First-principles data

formula; space group; functional; bulk modulus B [GPa]
ordered Sr1.5Ca1.5AuZn0.5Hg0.5; Amm2, #38; PET-OMAD-S (machine-learned potential); 32
SnCdSb2; P3m1, #156; PET-OMat-S (machine-learned potential); 35
ZrTi2CN2; I4/mmm, #139; PET-OMAD-S (machine-learned potential); 246
Si2Sb3AsO14; P3, #143; SevenNet-0 (machine-learned potential); 51